DFT results

monoclinic HfO2(001) (aminated, bridging NH2: 3.8 nm⁻², bridging OH: 3.8 nm⁻²), reaction MoF6 → MoF5* + F*, simulation cell cross-section 1.06 nm² / rev-vdW-DF2//r2SCAN+rVV10 (remark: not checked against measurements; other bonds change too; the slab has a lower form) / reaction energy with the products still adsorbed, referenced to the separated reactants -1.62 eV